Computed values

With HSE06 with spin–orbit coupling, we obtain for n-type carriers in delafossite AgInO$_{2}$ in R$\bar{3}$m a 900 K Seebeck coefficient when doped to 1e+18 carriers per cubic centimeter of -496 μV K⁻¹, a 900 K Seebeck coefficient when doped to 1e+19 carriers per cubic centimeter of -300 μV K⁻¹ and a 900 K Seebeck coefficient when doped to 1e+20 carriers per cubic centimeter of -127 μV K⁻¹. Calculations on holes in SrCaZnAs2 in Cmc21 with HSE06 with spin–orbit coupling yield a 900 K Seebeck coefficient when doped to 1e+18 carriers per cubic centimeter of 595 μV K⁻¹, a 900 K Seebeck coefficient when doped to 1e+19 carriers per cubic centimeter of 400 μV K⁻¹, a 900 K Seebeck coefficient when doped to 1e+20 carriers per cubic centimeter of 219 μV K⁻¹ and a 900 K Seebeck coefficient when doped to 1e+21 carriers per cubic centimeter of 91 μV K⁻¹. With HSE06 with spin–orbit coupling, we obtain for p-type transport in monoclinic Cs$_{2}$Li$_{3}$I$_{5}$ in C2/m a 900 K Seebeck coefficient when doped to 1e+18 carriers per cubic centimeter of 684 μV K⁻¹, a 900 K Seebeck coefficient when doped to 1e+19 carriers per cubic centimeter of 486 μV K⁻¹, a 900 K Seebeck coefficient when doped to 1e+20 carriers per cubic centimeter of 292 μV K⁻¹ and a 900 K Seebeck coefficient when doped to 1e+21 carriers per cubic centimeter of 122 μV K⁻¹. With r2SCAN with spin–orbit coupling, we obtain for p-type transport in tetragonal Ba$_{4}$Zr$_{3}$TiO$_{12}$ in I4mm a 900 K Seebeck coefficient when doped to 1e+18 carriers per cubic centimeter of 841 μV K⁻¹, a 900 K Seebeck coefficient when doped to 1e+19 carriers per cubic centimeter of 643 μV K⁻¹, a 900 K Seebeck coefficient when doped to 1e+20 carriers per cubic centimeter of 444 μV K⁻¹ and a 900 K Seebeck coefficient when doped to 1e+21 carriers per cubic centimeter of 246 μV K⁻¹. Calculations on electrons in MgSiO3 in Pbcn with HSE06 with spin–orbit coupling yield a 900 K Seebeck coefficient when doped to 1e+18 carriers per cubic centimeter of -531 μV K⁻¹, a 900 K Seebeck coefficient when doped to 1e+19 carriers per cubic centimeter of -334 μV K⁻¹ and a 900 K Seebeck coefficient when doped to 1e+20 carriers per cubic centimeter of -153 μV K⁻¹. Calculations on holes in YAlTeO6 in P-31c with r2SCAN with spin–orbit coupling yield a 900 K Seebeck coefficient when doped to 1e+18 carriers per cubic centimeter of 896 μV K⁻¹, a 900 K Seebeck coefficient when doped to 1e+19 carriers per cubic centimeter of 698 μV K⁻¹, a 900 K Seebeck coefficient when doped to 1e+20 carriers per cubic centimeter of 500 μV K⁻¹ and a 900 K Seebeck coefficient when doped to 1e+21 carriers per cubic centimeter of 303 μV K⁻¹. Calculations on holes in HgGeSe in P3m1 with HSE06 with spin–orbit coupling yield a 900 K Seebeck coefficient when doped to 1e+18 carriers per cubic centimeter of -46 μV K⁻¹, a 900 K Seebeck coefficient when doped to 1e+19 carriers per cubic centimeter of 8 μV K⁻¹, a 900 K Seebeck coefficient when doped to 1e+20 carriers per cubic centimeter of 165 μV K⁻¹ and a 900 K Seebeck coefficient when doped to 1e+21 carriers per cubic centimeter of 57 μV K⁻¹. Calculations on holes in ZnInGaO4 in R3m with HSE06 with spin–orbit coupling yield a 900 K Seebeck coefficient when doped to 1e+18 carriers per cubic centimeter of 823 μV K⁻¹, a 900 K Seebeck coefficient when doped to 1e+19 carriers per cubic centimeter of 624 μV K⁻¹, a 900 K Seebeck coefficient when doped to 1e+20 carriers per cubic centimeter of 427 μV K⁻¹ and a 900 K Seebeck coefficient when doped to 1e+21 carriers per cubic centimeter of 237 μV K⁻¹.